First-principles data

With GGA-PBEsol, we obtain for O3-sodium cobalt oxide in R$\bar{3}$m (+1% biaxial strain in the (0001) plane) an energy relative to the unstrained structure of 1.954 meV atom⁻¹ and a half-trace of the in-plane stress tensor (compression negative) of 3.644 GPa.

Calculations on macedonite (lead titanate) (-0.8% biaxial strain in the (001) plane) with DFT-LDA yield an energy relative to the unstrained structure of 0.969 meV atom⁻¹ and a half-trace of the in-plane stress tensor (compression negative) of -1.596 GPa.

Calculations on antifluorite sodium selenide (+1% biaxial strain in the (111) plane, other dimensions held) with r²SCAN yield an energy relative to the unstrained structure of 0.427 meV atom⁻¹ and a half-trace of the in-plane stress tensor (compression negative) of 0.530 GPa.

Calculations on body-centered cubic vanadium (+1.5% uniaxial strain along [001], other dimensions held) with MEAM (force field) yield an energy relative to the unstrained structure of 2.208 meV atom⁻¹ and a uniaxial normal stress (compression negative) of 3.340 GPa.

Calculations on cubic lithium antimonide in Fm$\bar{3}$m (+1.6% biaxial strain in the (001) plane) with CHGNet 0.3.0 (machine-learned potential) yield an energy relative to the unstrained structure of -0.885 meV atom⁻¹ and a half-trace of the in-plane stress tensor (compression negative) of -0.330 GPa.

Calculations on hexagonal SiGe in P$\bar{6}$m2 (-2.4% biaxial strain in the (10-10) plane) with SevenNet-l3i5 (machine-learned potential) yield an energy relative to the unstrained structure of 10.99 meV atom⁻¹ and a half-trace of the in-plane stress tensor (compression negative) of -3.397 GPa.

Calculations on zinc-blende CdTe in F-43m (+2% biaxial strain in the (001) plane, other dimensions held) with LAK yield an energy relative to the unstrained structure of 6.832 meV atom⁻¹ and a half-trace of the in-plane stress tensor (compression negative) of 1.462 GPa.

Calculations on NaCl-type calcium telluride (+1% biaxial strain in the (001) plane) with PBE+D3(BJ) yield an energy relative to the unstrained structure of 1.971 meV atom⁻¹ and a half-trace of the in-plane stress tensor (compression negative) of 1.023 GPa.

With DFT-LDA, we obtain for AlB2N2P in P3m1 (+0.75% biaxial strain in the (0001) plane) an energy relative to the unstrained structure of 1.510 meV atom⁻¹ and a half-trace of the in-plane stress tensor (compression negative) of 3.573 GPa.

Calculations on wurtzite boron phosphide in P6$_{3}$mc (+3% uniaxial strain along [0001], other dimensions held) with GGA-PBEsol yield an energy relative to the unstrained structure of 14.09 meV atom⁻¹ and a uniaxial normal stress (compression negative) of 12.69 GPa.

With MACE-MPA-0 (machine-learned potential), we obtain for C54-titanium disilicide (-0.75% uniaxial strain along [010]) an energy relative to the unstrained structure of 0.584 meV atom⁻¹ and a uniaxial normal stress (compression negative) of -1.788 GPa.

With DFT-LDA, we obtain for cubic sodium sulfide (-1.5% biaxial strain in the (110) plane) an energy relative to the unstrained structure of 2.218 meV atom⁻¹ and a half-trace of the in-plane stress tensor (compression negative) of -1.107 GPa.

With r²SCAN+D4, we obtain for B1 barium selenide (+1% biaxial strain in the (001) plane) an energy relative to the unstrained structure of 2.087 meV atom⁻¹ and a half-trace of the in-plane stress tensor (compression negative) of 0.942 GPa.

With GGA-PBEsol, we obtain for tetragonal HfSiC$_{2}$ in P$\bar{4}$m2 (-1% uniaxial strain along [100]) an energy relative to the unstrained structure of 1.088 meV atom⁻¹ and a uniaxial normal stress (compression negative) of -2.687 GPa.

Calculations on trigonal silicon carbide in P3m1 (-1.5% biaxial strain in the (0001) plane) with r²SCAN+D4 yield an energy relative to the unstrained structure of 9.498 meV atom⁻¹ and a half-trace of the in-plane stress tensor (compression negative) of -9.450 GPa.

Calculations on hexagonal boron nitride in P$\bar{6}$m2 (-1% biaxial strain in the (0001) plane) with GFN1-xTB (tight binding) yield an energy relative to the unstrained structure of 6.399 meV atom⁻¹ and a half-trace of the in-plane stress tensor (compression negative) of -11.35 GPa.

With SevenNet-l3i5 (machine-learned potential), we obtain for alpha-titanium in P6$_{3}$/mmc (-0.8% biaxial strain in the (0001) plane) an energy relative to the unstrained structure of 0.581 meV atom⁻¹ and a half-trace of the in-plane stress tensor (compression negative) of -0.661 GPa.

Calculations on cubic barium fluoride (+1.2% uniaxial strain along [001]) with vdW-DF yield an energy relative to the unstrained structure of 0.685 meV atom⁻¹ and a uniaxial normal stress (compression negative) of 0.911 GPa.

Calculations on calcium carbide-I in I4/mmm (+3% uniaxial strain along [110]) with GGA-PBEsol yield an energy relative to the unstrained structure of 3.890 meV atom⁻¹ and a uniaxial normal stress (compression negative) of 2.742 GPa.

With Tersoff (force field), we obtain for wurtzite ZnO in P63mc (+2% biaxial strain in the (0001) plane, other dimensions held) an energy relative to the unstrained structure of 9.289 meV atom⁻¹ and a half-trace of the in-plane stress tensor (compression negative) of 6.064 GPa.

Calculations on B3N2P in I-4m2 (+1% biaxial strain in the (100) plane) with GFN1-xTB (tight binding) yield an energy relative to the unstrained structure of 3.305 meV atom⁻¹ and a half-trace of the in-plane stress tensor (compression negative) of 6.686 GPa.

Calculations on hexagonal palladium monotelluride (+1.5% biaxial strain in the (0001) plane, other dimensions held) with PET-MAD-S 1.6 (machine-learned potential) yield an energy relative to the unstrained structure of 6.767 meV atom⁻¹ and a half-trace of the in-plane stress tensor (compression negative) of 3.161 GPa.

Calculations on BeZnS2 in P-4m2 (-1.2% uniaxial strain along [001]) with MACE-MPA-0 (machine-learned potential) yield an energy relative to the unstrained structure of 0.579 meV atom⁻¹ and a uniaxial normal stress (compression negative) of -0.890 GPa.

With PET-OMAD-S (machine-learned potential), we obtain for KTaO3 in Pm-3m (-3.6% biaxial strain in the (001) plane) an energy relative to the unstrained structure of 55.80 meV atom⁻¹ and a half-trace of the in-plane stress tensor (compression negative) of -21.54 GPa.